formula & case & method & remark & thermochemical threshold at 0 K [eV] \\
\hline
ion-pair production in the gas phase (e + RhF5 → RhF4⁺ + F⁻ + e) & - & ωB97M-V//ωB97X-D3(BJ) & not checked against measurements; a ground state's spin is unsure & 10.41 \\
gas-phase dissociative electron attachment e⁻ + Se(iPr)2 → Se(iPr) + iPr⁻ & - & PBE0-D3(BJ)//ωB97X-D3(BJ) & not checked against measurements & 2.86 \\
the gas-phase dissociative ionization e⁻ + ReBr3 → ReBr2 + Br⁺ + 2 e⁻ & - & r²SCAN-D4//ωB97X-D3(BJ) & not checked against measurements & 14.76 \\
gas-phase dissociative electron attachment e⁻ + SiH3(dmp) → SiH2(dmp) + H⁻ & dmp: 3-dimethylaminopropyl & CCSD(T)//ωB97X-D3(BJ) & not checked against measurements & 3.13 \\
gas-phase electron-impact dissociative ionization Mo(CO)4(OH2) + e⁻ → H2O⁺ + Mo(CO)4 + 2e⁻ & - & ωB97M-V//ωB97X-D3(BJ) & not checked against measurements & 13.37 \\
gas-phase dissociative ionization e⁻ + HfCl3(SMe) → HfCl3 + SMe⁺ + 2 e⁻ & - & CCSD(T)//ωB97X-D3(BJ) & not checked against measurements & 13.09 \\
the gas-phase dissociative electron attachment e⁻ + SiF3(Me-amd) → SiF3 + Me-amd⁻ & Me-amd: N,N'-dimethylacetamidinato & ωB97M-V//ωB97X-D3(BJ) & not checked against measurements & 3.11 \\
gas-phase dissociative ionization e⁻ + AlMe2(nPr) → AlMe(nPr) + CH3⁺ + 2 e⁻ & - & r²SCAN-D4//ωB97X-D3(BJ) & not checked against measurements & 13.41 \\
dissociative (e,2e) reaction of gas-phase CF3CH2OH leading to neutral CF3CHOH and the H⁺ ion & parent molecule: 2,2,2-trifluoroethanol & CCSD(T)//ωB97X-D3(BJ) & - & 17.71 \\
gas-phase dissociative ionization e⁻ + SiMe(OSiH3) → SiMe + SiH3O⁺ (rearranged) + 2 e⁻ & - & ωB97M-V//ωB97X-D3(BJ) & not checked against measurements & 11.56 \\
gas-phase dissociative ionization e⁻ + TeCl(NMe2) → Te(NMe2) + Cl⁺ + 2 e⁻ & - & PBE0-D3(BJ)//ωB97X-D3(BJ) & not checked against measurements & 15.71 \\
the gas-phase dissociative electron attachment e⁻ + TeH(NCO) → TeH + NCO⁻ & - & CCSD(T)//ωB97X-D3(BJ) & not checked against measurements & -1.15 \\
gas-phase dissociative electron attachment e⁻ + SnMe3(NC4H8) → SnMe3 + NC4H8⁻ & ligand: pyrrolidino & B2GP-PLYP-D3(BJ)//ωB97X-D3(BJ) & not checked against measurements & 2.22 \\
gas-phase electron–BHFCl collision process yielding the BHF⁺ fragment ion, a neutral Cl atom and 2 free electrons & - & r²SCAN-D4//ωB97X-D3(BJ) & not checked against measurements & 13.38 \\
dissociation of an isolated Zr(O)H2 molecule into Zr(O)H and H⁻ upon capture of a free electron & - & ωB97M-V//ωB97X-D3(BJ) & not checked against measurements & 2.28 \\
dissociative electron capture by gaseous BH(PH3) to give B(PH3)⁻ and atomic hydrogen & - & B2GP-PLYP-D3(BJ)//ωB97X-D3(BJ) & not checked against measurements & 3.22 \\
gas-phase dissociative electron attachment e⁻ + Te(OH)(OMe) → Te(OMe)⁻ + OH & - & CCSD(T)//ωB97X-D3(BJ) & not checked against measurements & 1.02 \\
gas-phase dissociative ionization e⁻ + FeCpH(CO) → FeH(CO) + Cp⁺ + 2 e⁻ & - & ωB97M-V//ωB97X-D3(BJ) & not checked against measurements & 11.45 \\
the gas-phase dissociative electron attachment e⁻ + Ga(NMe2)2 → Ga(NMe2) + NMe2⁻ & - & ωB97M-V//ωB97X-D3(BJ) & not checked against measurements & 0.48 \\
gas-phase dissociative electron attachment e⁻ + BMe(PH3) → B(PH3)⁻ + CH3 & - & CCSD(T)//ωB97X-D3(BJ) & not checked against measurements; a ground state's spin is unsure & 2.82 \\
polar dissociation of an isolated SnH(NH2) molecule to SnH⁺ and NH2⁻ by electron impact & - & CCSD(T)//ωB97X-D3(BJ) & not checked against measurements & 9.78 \\
the gas-phase dissociative ionization e⁻ + VO2Br → VOBr + O⁺ + 2 e⁻ & - & CCSD(T)//ωB97X-D3(BJ) & not checked against measurements; some of this molecule's thresholds have a large triples correction & 19.29 \\
dissociative (e,2e) reaction of gas-phase SiHF2I leading to neutral SiHF2 and the I⁺ ion & - & B2GP-PLYP-D3(BJ)//ωB97X-D3(BJ) & not checked against measurements & 13.58 \\
gas-phase ion-pair formation e⁻ + AcOMe → CH3CO⁺ + OCH3⁻ + e⁻ & parent molecule: methyl acetate & r²SCAN-D4//ωB97X-D3(BJ) & not checked against measurements & 9.69 \\
gas-phase ion-pair formation e⁻ + BMe2(iPr) → BMe2⁺ + iPr⁻ + e⁻ & - & ωB97M-V//ωB97X-D3(BJ) & not checked against measurements & 10.29 \\
formation of the N2⁺/Mo(CO)⁻ ion pair in electron collisions with free Mo(CO)(N2) molecules & - & r²SCAN-D4//ωB97X-D3(BJ) & not checked against measurements; a ground state's spin is unsure & 15.82 \\
gas-phase dissociative electron attachment e⁻ + SiH(OMe)2 → SiH(OMe)⁻ + OCH3 & - & CCSD(T)//ωB97X-D3(BJ) & not checked against measurements & 2.98 \\
gas-phase dissociative electron attachment e⁻ + InBr3(SMe2) → InBr2(SMe2)⁻ + Br & - & B2GP-PLYP-D3(BJ)//ωB97X-D3(BJ) & not checked against measurements & 0.54 \\
the gas-phase dissociative ionization e⁻ + In(Me-amd) → In + Me-amd⁺ (rearranged) + 2 e⁻ & Me-amd: N,N'-dimethylacetamidinato & r²SCAN-D4//ωB97X-D3(BJ) & not checked against measurements & 11.38 \\
gas-phase electron–MoSCl3 collision process yielding the MoSCl2⁺ fragment ion, a neutral Cl atom and 2 free electrons & - & r²SCAN-D4//ωB97X-D3(BJ) & not checked against measurements & 12.15 \\
e + ScCl2(SH) → SH + ScCl2+ + 2e (dissociative ionization, gas phase) & - & B2GP-PLYP-D3(BJ)//ωB97X-D3(BJ) & not checked against measurements & 11.12 \\
the gas-phase dissociative ionization e⁻ + TaH2F2 → TaHF2⁺ + H + 2 e⁻ & - & CCSD(T)//ωB97X-D3(BJ) & not checked against measurements & 11.20 \\